Computed values

A surface O atom (bonded to 3 Hf, and to S of the adsorbate; 0.7 Å below the adsorbate-free surface's top heavy atom) beside intact adsorbed SOCl2 on hydroxylated monoclinic HfO2(-111), with 2.3 terminal OH and 2.3 bridging OH per nm² (coverage 0.76 per nm²) was studied in r²SCAN+rVV10 (remark: partly dissociated, with a bond stretched by over 18%; at best metastable, as a reacted form is lower), where its shortest bond length O-Hf equals 2.36 Å, its longest bond length O-Hf equals 2.72 Å and its bond length O-S (to the adsorbate) equals 1.62 Å.